DFT results

When MgIn in P4/mmm is calculated with RPBE + Boltzmann transport (remark: the same calculation in r2SCAN missed its lab check), the electrical resistivity due to phonon scattering at 673 K, current along a is 13.2 μΩ cm, the c-axis phonon-limited resistivity at 673 K is 16.5 μΩ cm and the direction-averaged phonon-limited resistivity at 673 K is 14.2 μΩ cm.